Simulation summary

formula; case; theory; remark; result
clean (111) surface of copper; "reaction [C5HF6O2]* + Ru(tmm)(CO)3 → [C5HF6O2]Ru(tmm)(CO)2* + CO (Ru(tmm)(CO)3 = tricarbonyl(trimethylenemethane)ruthenium) at a full inhibitor layer of hexafluoroacetylacetone (enol) (bound by Hhfac → C5HO2F6* + ½ H2; 2.7 per nm²), 1.48 nm² surface unit cell"; r²SCAN+rVV10; "not checked against measurements; an unconfirmed saddle"; "transition-state energy (relative to the separated reactants) 2.02 eV; activation barrier (from the adsorbed state) 2.49 eV"
clean (0001) surface of ruthenium; "reaction HfCp2Cl2 → C10H9Cl2Hf* + H* (by C-H scission; HfCp2Cl2 = dichlorobis(cyclopentadienyl)hafnium) at a full inhibitor layer of acetic acid (bound by AcOH → C2H3O2* + ½ H2; 7.6 per nm²), 1.57 nm² surface unit cell"; r²SCAN+rVV10; "not checked against measurements; a surface atom is drawn up, over an unknown barrier; from a constrained structure, not a true saddle"; "transition-state energy (relative to the separated reactants) 5.60 eV; activation barrier (from the adsorbed state) 6.07 eV; shift of the transition-state energy by the inhibitor (inhibited less uninhibited surface, each at its best site) 7.70 eV"
SiO₂ glass; reaction Si-O + CH3OH → Si-OCH3 + H-O of one molecule with one Si-O bond, for one representative 1.62 Å Si–O bond, attacked Si coordinated by 4 O, leaving O by 2 Si, Si–O–Si angle 142°; rev-vdW-DF2 on r²SCAN+rVV10 geometries; "barely checked against measurements; a learned potential made the glass; probably about 0.2 eV too low, to judge by coupled cluster on molecules"; "transition-state energy (relative to the free gas and the empty glass) 1.14 eV; activation barrier (from the molecule's lowest state beside the bond) 1.56 eV"
amorphous Al₂O₃ surface with an OH density of 7.2 nm⁻²; "reaction [C2H3O2]* + MoF6 → F* + [C2H3O2]MoF5* at a full inhibitor layer of acetic acid (bound by AcOH + OH* → C2H3O2* + H2O; 5.4 per nm²), 1.11 nm² surface unit cell"; optB88-vdW//r²SCAN+rVV10; "not checked against measurements; from a constrained structure, not a true saddle; one patch of a glass that a learned potential made; the constraint may raise the top; the reference layer relaxed to a lower form; the slab has a lower form"; "transition-state energy (relative to the separated reactants) 1.78 eV; activation barrier (from the adsorbed state) 2.33 eV"
bare W(110); "reaction MoCl5 → MoCl4* + Cl* at a full inhibitor layer of 1,3-diisopropylimidazol-2-ylidene (bound by IiPr → C9H15N2* + ½ H2; 1.3 per nm²), less one molecule per cell,, 1.48 nm² cell"; rev-vdW-DF2//r²SCAN+rVV10; "not checked against measurements; from a constrained structure, not a true saddle"; "transition-state energy (relative to the separated reactants) -6.28 eV; shift of the transition-state energy by the inhibitor (inhibited less uninhibited surface, each at its best site) -0.14 eV"
NH₂/NH-terminated amorphous Si₃N₄ (4.3 NH₂/nm², 4.3 NH/nm²); "reaction [C11H19O2]* + Hf(NMe2)4 → NMe2* + [C11H19O2]Hf(NMe2)3 (Hf(NMe2)4 = tetrakis(dimethylamido)hafnium) at a full inhibitor layer of 2,2,6,6-tetramethyl-3,5-heptanedione (enol) (bound by Hthd + NH2* → C11H19O2* + NH3; 1.7 per nm²), less one molecule per cell,, 1.16 nm² surface unit cell"; r²SCAN+rVV10; "not checked against measurements; from a constrained structure, not a true saddle; its edge-sharing tetrahedra may be unusually reactive; one patch of a glass that a learned potential made; other bonds change too; the reference layer relaxed to a lower form; the slab has a lower form"; "transition-state energy (relative to the separated reactants) 4.03 eV; activation barrier (from the adsorbed state) 5.08 eV"
clean (100) surface of TiN; "reaction [C6H5N]H* + MoF6 → [C6H5N]MoF5* + HF at a full inhibitor layer of aniline (bound by aniline → C6H6N* + ½ H2; 4.5 per nm²), 1.78 nm² surface unit cell"; rev-vdW-DF2//r²SCAN+rVV10; "not checked against measurements; from a constrained structure, not a true saddle; the top may be a constrained point on the way into the layer"; transition-state energy (relative to the separated reactants) 1.00 eV
amorphous HfO₂ surface with an OH density of 6.7 nm⁻²; "reaction Ru(tmm)(CO)3 → Ru(tmm)(CO)2* + CO (Ru(tmm)(CO)3 = tricarbonyl(trimethylenemethane)ruthenium) at a full inhibitor layer of butylphosphonic acid (bound by BuPO3H2 + OH* → PC4H10O3* + H2O; 3.3 per nm²), 1.19 nm² surface unit cell"; r²SCAN+rVV10; "not checked against measurements; a higher saddle may lie on the way; an unconfirmed saddle; one patch of a glass that a learned potential made"; "transition-state energy (relative to the separated reactants) 2.71 eV; activation barrier (from the adsorbed state) 3.30 eV; shift of the transition-state energy by the inhibitor (inhibited less uninhibited surface, each at its best site) 2.01 eV"